DFT results

r²SCAN predicts that triclinic K24Mo11O45 (space group P1) has a formation energy of -2.22 eV per atom.
r2SCAN+rVV10 predicts that tetragonal Pd15Se2 (space group P-4m2) has a formation energy of -0.06 eV per atom.